Calculated properties

Within DFT-LDA, CaTiCl6 in R-3, no. 148 (remark: doubtful) is found to have an electron effective mass of 2.16 m0.